{"formula": "germanium (Ge)", "case": "B-F pair (B(Ge)–F(i)), at the measured lattice, charge 0, Cs symmetry, atom: the defect's F, with 1 B and 1 Ge as neighbours", "xc": "r²SCAN", "largest wavenumber from the one-atom partial Hessian (rest of the lattice frozen) [cm⁻¹]": 501, "Einstein wavenumber along the intermediate principal axis (all other atoms fixed) [cm⁻¹]": 146, "lowest principal Einstein frequency of the atom with the rest of the lattice held fixed [cm⁻¹]": 117}